{"formula": "orthorhombic perovskite scandium aluminate", "xc": "DFT (r2SCAN)", "rigidity modulus [GPa]": 132, "Young modulus [GPa]": 331, "lab value": "shear modulus = 140 GPa (perovskite, isotropic aggregate value)"}
{"formula": "magnesium silicide (Mg₂Si)", "sg": "R-3", "xc": "DFT (r2SCAN)", "rigidity modulus [GPa]": 19, "Young modulus [GPa]": 37, "lab value": "Mg2Si (Fm-3m): shear modulus = 47.6 GPa (Voigt average from measured stiffnesses); Mg2Si (antifluorite, Fm-3m): Young's modulus = 120 GPa"}